Computed values

Formula  Symmetry  System  Theory  Result
monoclinic Mg3Be3Zn2S8  C2/m, monoclinic  at 4 GPa  WC  hole mass (harmonic mean over directions) 0.589 m_e
rutile ZnF2  -  +2.25% shear strain between [001] and [100]  DFT (r2SCAN)  energy relative to the unstrained cell 0.687 meV/atom; shear stress 0.850 GPa
ordered GeS0.5Se0.5  -  2D form, +1% biaxial strain in its plane  r2SCAN+rVV10  ionization energy 4.61 eV
orthorhombic ordered In0.75Ga0.25Sb0.25As0.75  Pmm2, orthorhombic  -  DFT (r2SCAN)  volume 28.6 Å³/atom